DFT results

Crystal	Space group	Case	Functional	Remark	Result
TiN(001)/m-HfO2(010)/TiN(001) stack with 3.7 extra O atoms per nm²	-	N atom (bonded to 5 Ti at 2.08 to 2.19 Å; 2.9 Å from the defect's centre; in the electrode's outer plane) at F on N's site (in the electrode's outer plane) in a stack	r²SCAN ΔSCF	atoms' shifts narrowly missed their lab check; one small model of the interface	defect-induced shift in the N 1s binding energy of the same atom -0.17 eV
TiSi2	Fddd	W on Si's site, rich limits set by the pure elements or spontaneous vacancies, ignoring other compounds	PBEsol on r²SCAN geometries	not checked against measurements	E_sol(W), Ti-rich, μ_W = E_bulk(W) 1.18 eV; E_sol(W), Si-rich, μ_W = E_bulk(W) 2.19 eV
reaction Al(CH3O)* → Al* + CH3O* on Al-terminated Al3Ta(110)	-	-	harmonic transition-state theory on optB88-vdW//rev-vdW-DF2	the same calculation in rev-vdW-DF2 missed its lab check on barriers; no saddle, as the path falls straight to the products	log10(k1/s⁻¹), forward step, T = 200 °C 10.1; log10(k1/s⁻¹), forward step, T = 300 °C 10.6; log10(k1/s⁻¹), forward step, T = 400 °C 11.0; base-10 logarithm of the per-site reverse rate constant in s⁻¹ at 300 °C and unit coverages 7.5
amorphous oxide with a metal composition of In:Ga:Zn = 1:3:6	-	O atom (neighbours Ga at 1.89 Å (which has 4 O), Ga at 1.97 Å (3 O), Zn at 2.15 Å (5 O), Zn at 2.18 Å (4 O); 2.55 Å from the defect) at an O vacancy holding one H (charge -1; as H on metal; the missing O was bonded to 2 Ga and 1 Zn; nearest metals Ga at 1.8 Å, Zn at 2.0 Å, Ga at 2.4 Å, Zn at 2.5 Å and Zn at 3.1 Å)	HSE06 ΔSCF on r²SCAN geometries	not checked against measurements; a learned potential made the glass; it may ionize in a larger cell; metals trap two of the electrons, and in HSE06 such forms are almost never as stable as charge +1; without the cell's charged background, about 0.2 eV higher per unit of positive charge	O 1s BE shift vs. mean O BE of the defect-free film 0.00 eV